stepped Si(001)-(2×1) with nonrebonded SB steps, H-terminated except at the reaction site, reaction SiH4(g) → SiH3* + H* (dissociative adsorption) at two neighbouring atoms of a step's edge (bare Si and bare Si), 4.73 nm² cell by rev-vdW-DF2//r2SCAN+rVV10 (remark: r2SCAN+rVV10 missed its lab check on barriers; a spin crossing wasn't calculated) -> activation barrier relative to the adsorbed state -0.01 eV, ΔE_TS with reactants at infinite separation as reference -0.23 eV, reverse barrier 2.05 eV, ΔE‡_overall, largest rise from any state to a subsequent one 0.00 eV
amorphous SiO2 surface with an OH density of 4.1 nm⁻², reaction O-H* + Si(nPr)(OMe)3 → O-Si(nPr)(OMe)2* + MeOH (first ligand exchange), 1.45 nm² cell by RPBE//r2SCAN+rVV10 (remark: r2SCAN+rVV10 missed its lab check on barriers; one patch of a glass that a learned potential made) -> activation barrier relative to the adsorbed state 1.26 eV, ΔE_TS with reactants at infinite separation as reference 1.31 eV, ΔE‡_rev (adsorbed products) 1.52 eV, overall energy barrier including desorption (largest rise from any state to a later one) 1.31 eV